Computed values

## Bi4Te4SO (space group P2/m)
SevenNet-l3i5+D3(BJ) (machine-learned potential) results
remark: doubtful: the cell and its end members may not have kept one structure
energy relative to the composition-weighted average of Bi2Te2S and Bi2Te2O in their R-3m forms: 6.505 meV/atom